First-principles data

## ordered Mg0.5Cd0.25Zn0.25S (P-4m2)
PET-OMat-S+D3(BJ) (machine-learned potential) results
remark: without LO-TO splitting
highest zone-center phonon: 410 cm-1

## Bi2Sc3 (R-3m)
hybrid DFT (HSE06) results
volume: 27.0 Å³/atom

## PtGaAl2 (Cmcm)
r2SCAN+rVV10 results
volume: 16.4 Å³/atom

## Pd3Ag2AuO6 (P2/m)
MACE-MPA-0 (machine-learned potential) results
volume: 14.0 Å³/atom

## W3Ti2 (R-3m)
hybrid DFT (HSE06) results
calculated band gap: 0.00 eV

## Hf2NaN3 (P-3m1), (0001) in-plane biaxial strain of +0.5%
DFT (r2SCAN) results
volume: 12.7 Å³/atom

## ordered Cd0.25Hg0.5Zn0.25S0.75Se0.25 (Pm)
DFT-PBEsol results
volume: 24.3 Å³/atom

## BN (F-43m), +2.25% shear deformation between [110] and [001]
LAK results
energy relative to the unstrained cell: 4.380 meV/atom
shear stress: 10.54 GPa